AgCu<sub>3</sub>InBi in P-6m2
functional: LAK
remark: doubtful: it includes the strain energy of another functional's geometry
enthalpy of formation: 0.36 eV per atom

LaZn2Si2 in Imm2
functional: PET-MAD-S 1.6 (machine-learned potential)
enthalpy of formation: -0.44 eV per atom

tetragonal tin monoxide
functional: r2SCAN+rVV10
remark: doubtful: it includes the strain energy of another functional's geometry
enthalpy of formation: -1.49 eV per atom
experiment: formation enthalpy -286 kJ/mol (tetragonal)

RuPtNi2Ge4 in Pm
functional: PW91
remark: doubtful: it includes the strain energy of another functional's geometry
enthalpy of formation: -0.31 eV per atom

As2SeTe2 in C2/m
functional: PBE+D4
enthalpy of formation: 0.01 eV per atom

In2B3Sb5 in R3m
functional: PBEsol
enthalpy of formation: 0.40 eV per atom

GaAl<sub>2</sub>P<sub>3</sub> in Cm
functional: PBE
enthalpy of formation: -0.56 eV per atom

AlGaSe<sub>2</sub>Te in R3m
functional: r2SCAN+D3(BJ)-ATM
enthalpy of formation: -0.53 eV per atom

PdFe<sub>2</sub> in P6<sub>3</sub>/mmc
functional: SevenNet-l3i5 (machine-learned potential)
enthalpy of formation: 0.06 eV per atom

MnFeO<sub>2</sub> in I4<sub>1</sub>/amd
functional: PBEsol
enthalpy of formation: -1.25 eV per atom

La<sub>3</sub>Pt<sub>2</sub> in R-3
functional: SCAN
remark: doubtful: it includes the strain energy of another functional's geometry
enthalpy of formation: -1.18 eV per atom

ScRuP in P-62m
functional: PET-OMat-S (machine-learned potential)
enthalpy of formation: -1.18 eV per atom

Ni<sub>6</sub>BSi<sub>2</sub> in P-62m
functional: r2SCAN
enthalpy of formation: -0.46 eV per atom

InAlO<sub>3</sub> in R32
functional: PBE
remark: doubtful: it includes the strain energy of another functional's geometry
enthalpy of formation: -2.15 eV per atom

RuIrSe<sub>4</sub> in P2/m
functional: rVV10
enthalpy of formation: -0.17 eV per atom

TiTaCSi in R3m
functional: LAK
remark: doubtful: it includes the strain energy of another functional's geometry
enthalpy of formation: -0.52 eV per atom